Computed values

AlCTi3 [#221], (100) slab by r2SCAN -> r2SCAN-calculated hydrogen adsorption energy ΔE_H -0.956 eV
CuSi2Ti2 [#128] by r2SCAN -> net magnetization 0.0 μB per atom
BiCuP2S6 [#148], (0001) slab by the study of adsorption in HSE06 (starting from r2SCAN+rVV10's structures) -> Ead of H using HSE06 1.27 eV
Ba11Sr4YO16 [I4/mmm] by r2SCAN0 -> theoretical energy band gap 0.0 eV